[r2SCAN on r2SCAN+rVV10 geometries] NH/TiN(111) (1 ML, bulk-continuation N sites), Si atom (in SiH3; bonded to 3 H, and to N of the surface) of the adsorbed product of the step N-H* + SiH3(NiPr2) → N-SiH3* + HNiPr2, at a coverage of 1.08/nm² (remark: an idealized termination; the product may have lower forms; the hole is probably overscreened in this small cell): Bader charge on Si in the core-hole state, including the charge of the hole = 2.10 e, number of electrons gained by the adsorbate on core-hole formation from Bader analysis, which overestimates the charge transfer = 0.59